When an O atom (bonded to 3 In; 3.80 Å from the defect) at interstitial H (charge -1; as H on metal; nearest metals In at 1.8 Å, Ga at 2.4 Å, Ga at 2.9 Å, In at 2.9 Å and Zn at 3.0 Å) in amorphous In-Ga-Zn oxide (In:Ga:Zn = 3:2:1) is calculated with r2SCAN (remark: not checked against measurements; a learned potential made the glass; usually not the lowest form at this charge; without the cell's charged background, about 0.2 eV higher per unit of positive charge; with the core hole its sign may differ), the initial-state O 1s core-level binding energy shift relative to the O average in the defect-free film is -0.18 eV and the initial-state O 1s core-level binding energy shift relative to the same atom in the defect-free structure is 0.00 eV.